- Sc<sub>2</sub>Pd<sub>9</sub>Zn (P4/mmm): r2SCAN perceptual lightness L* 81, CIE 1976 a* coordinate -5, b* value -8, chroma C* 10
- Y<sub>2</sub>CuZn<sub>7</sub> (P-4m2): r2SCAN absorption cross section per unit volume of a small sphere in water from 400 to 700 nm 29 μm²/μm³, absorption cross section per unit volume of a small sphere in water from 700 to 1350 nm 2.9 μm²/μm³